With r²SCAN ΔSCF on r²SCAN+rVV10 geometries, we obtain for a surface Si atom (bonded to 3 Si, and to O of the adsorbate; 0.4 Å below the adsorbate-free surface's top heavy atom) beside intact adsorbed Si(OEt)4 on bare Si(100), with buckled dimers (p(2×2)) (coverage 0.85 per nm²) (remark: its lab check passed, but had no case like this; at best metastable, as a reacted form is lower) a Si 2p3/2 binding energy (referenced to the vacuum level of the adsorbate-free surface, calibrated to one measured line) of 105.29 eV, a XPS chemical shift of Si 2p3/2 from the substrate component of 1.05 eV, a Si 2p3/2 initial-state shift vs. the substrate line of 0.91 eV and a Si 2p3/2 final-state shift vs. the substrate line of 0.14 eV.